Calculated properties

[PET-OMat-S (machine-learned potential)] Ag1 Cu3 [R-3m]: V/N = 13.5 Å³ per atom
[DFT-r2SCAN] Hg3 Pb1 Se4 [Pmn21]: V/N = 32.0 Å³ per atom
[DFT-PBEsol] Sr1 Te1 [P63/mmc]: V/N = 36.7 Å³ per atom
[MS0] Au4 In3 Sb1 [Pmm2]: V/N = 20.8 Å³ per atom